At the HSE06 level, the point defect Ta_Al in wurtzite aluminum nitride in P63mc (charge -1, spin 3/2, about Cs symmetry) (remark: sensitive to the k-mesh) shows a spin population summed over all Al atoms of 0.61 electrons, a spin population summed over all N atoms of 0.75 electrons and a spin population summed over all Ta atoms of 1.65 electrons.

At the transition-state theory on HSE06-D3(BJ)//r2SCAN+rVV10 with a ωB97M-V cluster correction level, the etch step (*Ge)2(*GeH)Si(OH) + HF(g) + H2O(g) → (*Ge)(*GeH)SiF(OH) + *GeH + H2O(g) (HF breaking the Si-Ge back bond, with H2O as the proton's relay) on Si0.5Ge0.5(100), with OH on each dimer's Si and H on its Ge, on alternate sides of the row (at the Si that starts bonded to O at 1.66, Ge at 2.39, Ge at 2.39 and Ge at 2.46 Å, whose 2.39 Å bond breaks, 1.22 nm² cell) (remark: r2SCAN+rVV10 missed its lab check on barriers; a lower path may exist; one random arrangement of the alloy) shows a log₁₀[k(25 °C)/s⁻¹] for reaction from the adsorbed complex of -17.0, a log₁₀[k(250 °C)/s⁻¹] for reaction from the adsorbed complex of -4.5 and a log₁₀[k(600 °C)/s⁻¹] for reaction from the adsorbed complex of 2.2.

At the r2SCAN on r2SCAN+rVV10 geometries level, bulk α (corundum, R-3c) Ga2O3 (remark: not checked against measurements) shows an energy relative to the bulk β (C2/m) phase of 28.6 meV per cation.

According to r2SCAN, Ag diffusion via vacancies in Ru2Al3 intermetallic in I4/mmm (on Al's site, paired with a vacancy of Al) has a Bader atomic charge of silver in the transition-state configuration of -0.98 e, a magnetic moment of Ag at the transition state of 0 Bohr magnetons, a relaxation volume at the saddle point of -2.3 Å³, a shortest Ag-Al interatomic distance at the saddle point of 2.50 Å and a shortest Ag-Ru interatomic distance at the saddle point of 2.67 Å.

At the r2SCAN+rVV10 level, wurtzite Al0.67Sc0.33N alloyed with Zn at 4.17% of the metal sites and O at 4.17% of the non-metal sites (stress-free, one quasi-random Al30Sc16Zn2N46O2 cell, lowest unconstrained path found for polarization reversal in 48 formula units) shows a V‡ per cation site of 23.32 Å³, a saddle-point c/a ratio of 1.516 and a computed band gap (at the transition state) of 3.21 eV.

At the HSE06 on r2SCAN geometries level, a Zn atom (bonded to 4 O; 3.66 Å from the defect) at an O vacancy holding two H (charge 0; as two H on metals; the missing O was bonded to 4 Zn; nearest metals Zn at 1.9 Å, Zn at 1.9 Å, Zn at 2.3 Å, Zn at 2.4 Å and Zn at 3.1 Å) in amorphous indium zinc oxide with an atomic In:Zn ratio of 1:5 (remark: such values missed their lab check; a learned potential made the glass) shows a ⁶⁷Zn quadrupole coupling C_Q (eQV_zz/h) of 16.1 MHz.

According to r2SCAN+rVV10, the reaction Co(C5H5)(CO)* → Co(C5H5)* + CO* (further dissociation; following CoCp(CO)2 → Co(C5H5)(CO)* + CO*; the grafted Co is bonded to three Cu of the surface) on bare Cu(111) (0.88 nm² cell) (remark: not checked against measurements) has a forward reaction barrier, E_a,fwd of 0.81 eV and an energy barrier of the reverse step of 0.20 eV.

According to r2SCAN, a free-standing 0.44 nm diameter [100] nanowire of hafnium nitride (HfN) in Fm-3m (6 atoms per repeat, as Hf3N3) (remark: magnetic here, unlike the bulk, perhaps spuriously) has a mean bond-length relaxation (d_relaxed − d_ideal)/d_ideal from the ideal cut of -3.7 % and a maximum wire width measured from nucleus to nucleus of 3.2 Å.

At the RPBE at r2SCAN's lattice level, the Si_Zr–Ca_Zr pair in monoclinic zirconia (charge -2, C1 symmetry) shows an interatomic distance d_Si–O from the defect Si, averaged over 3 adjacent O atoms of 1.660 Å.

At the r2SCAN level, the point defect Sb_Zr in zirconium (Zr) in P63/mmc shows a local magnetic moment on Sb of 0 Bohr magnetons, a relaxation volume ΔV_rel of -5.3 Å³ and a nearest Sb–Zr separation of 3.16 Å.

At the ωB97M-V//ωB97X-D3(BJ) level, the ligand redistribution Mo(CH2CHCH2)4(g) + Al(CH3)3(g) → Mo(CH2CHCH2)3(CH3)(g) + Al(CH2CHCH2)(CH3)2(g) (remark: not checked against measurements; part of the path wasn't followed, so the barrier may be higher) shows an enthalpy of activation at 298 K (singlet pathway, from separated reactants) of 85.0 kJ/mol.

At the r2SCAN+rVV10 level, the band of the O-H stretch of OH bonded to Al (the higher in wavenumber of 2 such; one mode per cell) at the reacting site before the step O-H* + HfCl4 → O-HfCl3* + HCl on amorphous Al2O3 with a surface OH density of 7.2 nm⁻² (1.1 nm² cell) (remark: not checked against measurements; one small patch, and a learned potential made the glass; other bonds also changed, which the equation doesn't show) shows an IR intensity per cell with the field normal to the surface of 6.1 km/mol.